SrSnF₆ (P4₂/m)
functional: r²SCAN
electron effective mass: 0.70 m_e

BiW₂O₆ (C2/c)
functional: r²SCAN
theoretical density: 9.75 g/cm³
energy relative to competing phases: 105 meV per atom
Fermi-level density of states: 0.35 per eV per atom

GeSi₁₉C₂₀ (Pm)
functional: r2SCAN+rVV10
E_f: -0.28 eV per atom

Fe₃ZnC (R3̄m)
functional: r²SCAN
net spin moment: 0.00 μB per atom

CoGa₂Al₆ (P6̄2m)
functional: r²SCAN
net spin moment: 0.00 μB per atom

CeHfO₄(001) surface (I4₁/a)
functional: r²SCAN
surface energy: 1.28 J/m²

Be₂ReO(OH)N₂ (Pmn2₁)
functional: r2SCAN+rVV10
E_f: -1.62 eV per atom

Cs₈(SH)₄(SeH)₃F (Pm)
functional: derived from HSE06, and from the study of self-trapping (r2SCAN+rVV10, with the carrier's self-interaction removed), with any spin-orbit correction
computed conduction band minimum relative to the small hole polaron level, with any spin-orbit correction to Eg: 2.55 eV